Calculated properties

Formula	Symmetry	Functional	D_calc [g/cc]	Cohesive energy [eV/atom]
CsTaO3	Pm-3m	DFT-r2SCAN	8.65	6.05